Computed values

ωB97X-D3(BJ) predicts that gaseous Hf(OSiH2OSiH2OSiH2OCH3)(MeCp)2(CH3) has a dipole moment of 1.64 D.
r2SCAN+rVV10 predicts that the reaction In-O + H2 → In-H + H-O of one molecule with one In-O bond in amorphous-phase In₂O₃ (at one 2.23 Å bond picked as typical, with the attacked In bonded to 6 O, and the leaving O to 4 In at angles of 101°, 103° and 114° to the bond, before the molecule comes) (remark: a learned potential made the glass) has a Bader charge of the attacked In of 1.95 e and a Bader charge of the leaving O of -1.26 e.
RPBE//rev-vdW-DF2 predicts that the reaction cyclo[CH₂CH₂CH₂CH₂CH]* → cyclo[CH₂CH₂CH₂CHCH]* + H* on Mo/Si-terminated tetragonal MoSi₂(110) (remark: only an estimate, as no saddle converged) has an activation barrier from the adsorbed reactant of 0.65 eV.
optB86b-vdW on r2SCAN geometries gives Bi on Ni's site in NiAl (Pm-3m) (rich limits set by the pure elements or spontaneous vacancies, ignoring other compounds) (remark: not checked against measurements; may not be converged with the cell's size) a solution energy (Ni-rich, Bi from bulk Bi) of 5.25 eV and a solution energy (Al-rich, Bi from bulk Bi) of 4.19 eV.
r2SCAN+rVV10 predicts that the band of the bend of MoH bonded to three Cl and O (one mode per cell) at the reacting site after the step O-MoCl4* + SiH4 → O-MoHCl3* + SiH3Cl (earlier: MoCl5 binds at O-H and loses Cl as HCl) on α-cristobalite SiO2(101) with 4.9 single silanols per nm² (1.6 nm² cell) (remark: such values missed their lab check in r2SCAN+rVV10; noisy force constants; the product may have lower forms) has a harmonic wavenumber of 841 cm-1 and a harmonic wavenumber with D in place of H of 601 cm-1.
ωB97M-V//ωB97X-D3(BJ) predicts that gaseous LaCp2Br (name: bromobis(cyclopentadienyl)lanthanum) has a La 5d share of the extra electron's orbital in the relaxed anion of 57 %, a La 6s share of the extra electron's orbital in the relaxed anion of 24 %, a C 2p share of the extra electron's orbital in the relaxed anion of 9 %, a share of the extra electron's orbital in the relaxed anion that lies outside the free atoms' occupied shells of 10 % and a root-mean-square radius of the extra electron's orbital in the relaxed anion of 2.5 Å.
PBEsol on r2SCAN geometries gives K diffusion via vacancies in Ni₂Al₃ (P3̄m1, #164) (on Ni's site, paired with a vacancy of Ni) (remark: not checked against measurements; an upper bound; activation energies built on it missed their lab check) a migration barrier (within the (001) plane) of 3.09 eV, a upper bound on the migration barrier (in all three dimensions) of 3.78 eV and a top of the highest hop in which the guest moves (above the lowest guest-vacancy pair) of 2.61 eV.
binary-encounter-Bethe (BEB) theory on G0W0 levels//ωB97X-D3(BJ) gives gaseous Co(CO)2(NO)(PMe3) (name: dicarbonyl(nitrosyl)(trimethylphosphine)cobalt) (remark: not checked against measurements; spin-contaminated) an electron-impact ionization rate coefficient (Maxwellian electrons, kT = 2 eV) of 9e-16 m³/s, an electron-impact ionization rate coefficient (Maxwellian electrons, kT = 3 eV) of 5.6e-15 m³/s, an electron-impact ionization rate coefficient (Maxwellian electrons, kT = 5 eV) of 3.3e-14 m³/s and an electron-impact ionization rate coefficient (Maxwellian electrons, kT = 10 eV) of 1.7e-13 m³/s.
harmonic transition-state theory on r2SCAN+rVV10//rev-vdW-DF2 predicts that RuCl₂(CO)₃* → RuCl₂(CO)₂* + CO* on Ru(0001) precovered with 23.6 B atoms/nm² (1.02 nm² cell) (remark: the same calculation in rev-vdW-DF2 missed its lab check on clean surfaces' barriers; the surface itself rearranges; the layer has a lower arrangement that the search missed; the barrier may be too high, as the path starts above the reactants' lowest state; the saddle has no imaginary mode on a rigid slab; the search may have missed a lower arrangement of the layer; a lower path, on which other bonds change too, may exist; may be too fast, as any rise to the separated fragments isn't counted) has a log10 of the forward rate constant in s⁻¹ (200 °C) of 6.6, a log10 of the forward rate constant in s⁻¹ (300 °C) of 7.6 and a log10 of the forward rate constant in s⁻¹ (400 °C) of 8.3.
r2SCAN+rVV10 gives the reaction O-H* + O-AlMe(OiPr)* → (O)2Al(OiPr)* + CH4 (later ligand exchange; following O-H* + AlMe2(OiPr) → O-AlMe(OiPr)* + CH4; the grafted Al is bonded to one O and one OH of the surface) on amorphous Ta₂O₅ with a surface OH concentration of 4.7 per nm² (1.27 nm² cell) (remark: one patch of a glass that a learned potential made) a zero-point correction to the activation barrier of -0.09 eV.
ωB97X-D3(BJ) predicts that the reactant complex (RC) for the ligand-exchange reaction PtF₆ + SiH₂Cl₂ → PtClF₅ + SiH₂ClF in the gas phase (triplet) has an entropy at 298 K and 1 bar relative to the separated reactants of -127.8 J/(mol K), a total Hirshfeld charge on the first reactant's atoms of -0.30 e and a net spin population on the first reactant's atoms of 1.00.
DFT (r2SCAN) gives V_O with added F near the a-ZrO₂/a-Al₂O₃ interface (1.8 Å into the amorphous ZrO2 from interface 1) (remark: one site in one model; shallow levels aren't counted) a stable charge across the gap of amorphous ZrO2 of 1 e.